Simulation summary

compound & symmetry & functional & result \\
\hline
Bi$_{7}$AuGe$_{8}$Te$_{20}$ & Cm & r2SCAN+rVV10 & atomic volume 31.0 Å^3/atom \\
SbSe$_{2}$ & C2/m & r2SCAN+D4 & ΔE$_{f}$ -0.24 eV/atom \\
ZrTaC$_{2}$ & R$\bar{3}$m & LDA & atomic volume 11.5 Å^3/atom \\
Ge2Te3 & R-3m & optB86b-vdW & ΔE$_{f}$ -0.04 eV/atom \\